Simulation summary

Within HSE06, Na2AgOsCl8 (space group P2/m) is found to have a calculated band gap of 0.42 eV.
Within r²SCAN, NZP-type RbHf2P3O12 is found to have an electrons per atom (filled shells, O 2p) of 5.0 and a band centre from the valence band top (filled shells, O 2p) of -2.68 eV.
Within r²SCAN+rVV10, La3PtNTe (space group P21/m) is found to have a volume of 30.5 Å³ per atom.
K3Sc3HfTe8 (space group R-3m) was studied in r²SCAN+rVV10, where its nearest neighbours (Hf–Te) equals 2.92 Å, its nearest neighbours (Sc–Te) equals 2.93 Å and its nearest neighbours (K–Te) equals 3.45 Å.
antiperovskite RhFe3N was studied in r²SCAN, where its colour CIELAB (L*) equals 76, its colour CIELAB (a*) equals -2, its colour CIELAB (b*) equals -2 and its colour CIELAB (C*) equals 3.
tetragonal Sc4Y15La (space group P4/mmm) was studied in r²SCAN, where its states at the Fermi level equals 0.92 per eV per atom.
monoclinic Bi4Sc2Ba3 (space group C2/m) was studied in r²SCAN+rVV10 shifted to the HSE06 gap, where its refractive index at long wavelengths equals 3.41, its electronic permittivity equals 11.7, its refractive index at 589 nm equals 3.49, its birefringence at long wavelengths equals 0.400, its birefringence at 589 nm equals 0.475 and its onset of direct absorption at 1 per μm equals 0.90 eV.
Within r²SCAN, Y2Ni3P4 (space group P-4m2) is found to have a unscreened plasma energy of free electrons of 3.50 eV, a least unscreened plasma energy over polarisations of 2.81 eV, a lowest plasmon of 18.60 eV, a sunlight absorbed by an opaque piece of 50 %, a daylight through a 10 nm film of 33 % and a width of hyperbolic range of 0.00 eV.
Within r²SCAN+rVV10, orthorhombic C4H10AuO2PSe2 (space group Iba2) is found to have a shear modulus of 6.9 GPa, a Young's modulus of 17.6 GPa, a Poisson ratio of 0.27, a density of 3.38 g/cm³, a hydrostatic bulk modulus of 12.7 GPa and a universal anisotropy index of 0.34.
orthorhombic CdCu2GeTe2Se2 (space group Fmm2) was studied in r²SCAN+rVV10, where its permittivity at 633 nm (ε1) equals 7.0 and its permittivity at 633 nm (ε2) equals 4.8.
orthorhombic Cd2MgS3 (space group Imm2) was studied in r²SCAN + spin-orbit coupling, where its valence split off energy equals 0.055 eV, its valence spin splitting equals 0.00 meV and its conduction spin splitting equals 0.00 meV.
tetragonal ZnAg2P2O7 (space group P4_2/mnm) was studied in r²SCAN, where its mean electron mass equals 0.46 electron masses.
cubic AlWVTi (space group F-43m) was studied in r²SCAN, where its permittivity at 633 nm (ε1) equals 3.7 and its permittivity at 633 nm (ε2) equals 25.
orthorhombic Ag5AsSe4Cl2 (space group Amm2) was studied in r²SCAN+rVV10, where its energy of formation equals -0.30 eV per atom.
orthorhombic ZnPd5Mg6 (space group Immm) was studied in r²SCAN, where its reflectance (450 nm) equals 58 %, its reflectance (550 nm) equals 65 %, its reflectance (633 nm) equals 77 % and its reflectance (650 nm) equals 80 %.
Within r²SCAN+rVV10 shifted to the HSE06 gap, orthorhombic LuNaCl4 (space group Pbcn) is found to have a refractive index at long wavelengths of 1.71, an electronic permittivity of 2.93, a refractive index at 589 nm of 1.73, a birefringence at long wavelengths of 0.015, a birefringence at 589 nm of 0.017 and a Abbe number of 44.